Simulation summary

[r2SCAN+rVV10] single Ti atom on free-standing graphene with an N-doped divacancy (4 rim C atoms replaced by N), at its adsorption site (remark: the spin state depends on the k-mesh): Hirshfeld moment of Ti = 1.09 μB, net spin moment = 1.03 μB